{"compound": "BN", "space_group": "F-43m", "system": "Fe on B's site, charge 0, spin 5/2, about Td symmetry, nucleus: B with 4 N at 1.54 to 1.57 Å, 5.13 Å from the atom with the most spin, mean of 12 alike", "method": "HSE06", "remark": "in a test radical the isotropic part was over 25% off the all-electron value", "principal ¹¹B hyperfine value (smallest in size) [MHz]": 0.06, "principal ¹¹B hyperfine value (middle in size) [MHz]": -0.08, "principal ¹¹B hyperfine value (largest in size) [MHz]": 0.53, "core-polarization part of the isotropic ¹¹B hyperfine coupling [MHz]": -0.03}